Neutral Te on the Ag site (Te$_\text{Ag}$) in Ag$_3$RbTe$_2$ (P$\bar{3}$m1) (36 atoms per supercell) was studied in BLYP, where its calculated max. energy gap near E$_F$ equals 1.646 eV and its calculated ε(lowest unoccupied) − ε(highest occupied) equals 0.000 eV.

The (11-20) surface of CsLaTe2 (R3m) (9.3 Å film) was studied in HISS, where its conduction band minimum below the vacuum level equals 2.25 eV.

The (11$\bar{2}$0) face of Au$_6$SiSr (R$\bar{3}$m) (10.1 Å slab) was studied in r2SCAN, where its electron work function equals 4.66 eV.

Within PBEsol+DMFT, PdPtRhTi (P$\bar{1}$) is found to have a calculated band gap E$_g$ of 0.00 eV.

Mn$_5$Ni$_4$Pd$_4$Pt (Amm2) was studied in PBEsol (remark: not the ground state), where its mean Mn–neighbor distance (12 nearest neighbors) equals 2.686 Å.

A neutral In vacancy in a sheet of InSbSSe2 (35-atom cell) was studied in SCAN+rVV10 (remark: doubtful: the cells may differ in a second way, such as a distortion that only some of them made, so their differences needn't come from the stated change), where its electron work function equals 5.67 eV.

Ga4Al2P4SbAs (Cmmm) was studied in r2SCAN, where its average DOS within approximately ±0.4 eV of the Fermi level equals 0.416 states/eV per atom.

Within PBEsol, HgZn2SSe2 (Cm) is found to have a polycrystalline transverse sound velocity of 1.971 km s⁻¹ and a θ$_D$ from the mean sound velocity of 231.0 K.